{"compound": "α-quartz SiO2", "space_group": "P3_221", "system": "Zr-B pair (Zr(Si)–B(Si)), charge 0, spin 1/2, about C1 symmetry, nucleus: Zr with 5 O at 1.91 to 2.84 Å, part of the defect, 2.06 Å from the atom with the most spin", "method": "hybrid DFT (HSE06)", "remark": "the isotropic part is numerically unsure by about 3 MHz; the isotropic part lacks core polarization", "zirconium-91 principal hyperfine coupling (smallest in magnitude) [MHz]": 6.48, "A(⁹¹Zr) principal value (middle in magnitude) [MHz]": 7.47, "⁹¹Zr principal hyperfine coupling constant of largest magnitude [MHz]": -8.49}
{"compound": "WC", "space_group": "P-6m2", "system": "random distribution of Ru on the W sublattice, 6% of W sites, equivalent to 2.9 per 100 total lattice sites, no thermal vibrations, isotropic average", "method": "r²SCAN + Kubo-Greenwood on PBEsol geometries", "remark": "over 15% unsure, as the sampled cells differ; the extrapolation to zero broadening is over 20% unsure; the cells have too few levels near the Fermi level for a sure extrapolation", "residual electrical resistivity [μΩ-cm]": 118, "specific residual resistivity of the defects ρ_0/c [μΩ cm per % of sites]": 40}